Simulation summary

HgSn2As2(10-14) surface (R-3m, #166) / r2SCAN+rVV10 / vacuum work function: 4.68 eV
UNi4Pt (F-43m), (100) surface / r2SCAN meta-GGA / vacuum work function: 4.70 eV
ZrNb5C4(100) surface (C2/m, #12) / r2SCAN meta-GGA / vacuum work function: 4.18 eV
osmium digermanide(20-1) surface (C2/m, #12) / r2SCAN meta-GGA / vacuum work function: 4.90 eV
Sc5As2(30-1) surface (C2/c, #15) / r2SCAN meta-GGA / vacuum work function: 3.20 eV
Sc5Al3(10-1) surface (C2/m, #12) / r2SCAN meta-GGA / vacuum work function: 3.55 eV
ScTi5N6(10-1) surface (C2/m, #12) / r2SCAN meta-GGA / vacuum work function: 2.58 eV
YAlGe(001) surface (Cmcm, #63) / r2SCAN meta-GGA / vacuum work function: 4.00 eV
LuMnSi(001) surface (Pnma, #62) / r2SCAN meta-GGA / vacuum work function: 3.14 eV
ThPd5Ag2(112) surface (I4/mmm, #139) / r2SCAN+rVV10 / vacuum work function: 4.06 eV
Y4ZnTe3(201) surface (Cmmm, #65) / r2SCAN+rVV10 / vacuum work function: 3.32 eV
Sc4CoNi2(001) surface (I4/mmm, #139) / r2SCAN meta-GGA / vacuum work function: 3.43 eV
Li2SrBi2 (P4/nmm), (112) surface / r2SCAN meta-GGA / vacuum work function: 4.00 eV
HfMn6Ge6(10-11) surface (P6/mmm, #191) / r2SCAN meta-GGA / vacuum work function: 4.58 eV
V3Mn3Si2(10-10) surface (R32, #155) / r2SCAN meta-GGA / vacuum work function: 4.12 eV
TmPd2Si(110) surface (Pnma, #62) / r2SCAN meta-GGA / vacuum work function: 4.19 eV
Hf2VIr3(12-32) surface (R-3m, #166) / r2SCAN meta-GGA / vacuum work function: 4.04 eV
Sc3Pd4Ge4(110) surface (Immm, #71) / r2SCAN+rVV10 / vacuum work function: 4.01 eV
antiperovskite manganese nickel nitride(110) surface (Pm-3m, #221) / r2SCAN meta-GGA / vacuum work function: 3.61 eV
Cu5Sn(001) surface (C2/m, #12) / r2SCAN meta-GGA / vacuum work function: 4.53 eV
GdCo2Ge2(103) surface (I4/mmm, #139) / r2SCAN meta-GGA / vacuum work function: 4.17 eV
Cu2HfGa(11-22) surface (P6_3/mmc, #194) / DFT (PBEsol) / vacuum work function: 3.97 eV
Zr4AlGe (I422), (112) surface / r2SCAN meta-GGA / vacuum work function: 3.48 eV
fcc Pr (Fm-3m), (331) surface / r2SCAN+rVV10 / vacuum work function: 3.02 eV [measured: Pr (P63/mmc): work function = 2.8 eV]